Calculated properties

[r2SCAN on r2SCAN+rVV10 geometries] p(2×2) asymmetric-dimer reconstruction of clean Ge(100), surface Ge atom (bonded to 3 Ge, and to O of the adsorbate; 0.7 Å below the adsorbate-free surface's top heavy atom) beside intact adsorbed H2O, coverage 0.78 per nm²: initial-state Bader charge of Ge (no core hole) = 0.23 e, final-state Bader charge of Ge, including the core-hole charge = 0.02 e